formula & space group & method & max. atomic-sphere spin moment m_s [μB] & altermagnetic stabilisation energy, min E_other − min E_AM [meV per magnetic atom] \\
\hline
NiGaBO4 & Cmcm & r²SCAN+U & 1.71 & -5.3 \\